First-principles data

Formula & Symmetry & Case & Theory & Energy difference ΔE with respect to the unstrained lattice [meV per atom] & Mean in-plane stress σ∥ (positive = tensile) [GPa] \\
\hline
Ba2LaTaO6 & R-3 & -2% biaxial strain in the (0001) plane & PET-OMat-S (machine-learned potential) & 8.183 & -3.809 \\